{"compound": "LaRh6Ge3As", "space_group": "P-6m2", "system": "Pb substituting for Ge, 1 in 9", "method": "r2SCAN+SOC", "density of states within about 0.4 eV of the Fermi level [states/eV per atom]": 0.391}
{"compound": "IrCoCuAl", "system": "(110) film, about 8 Å thick, with Ni for the outermost Al", "method": "PBEsol", "work function [eV]": 5.05}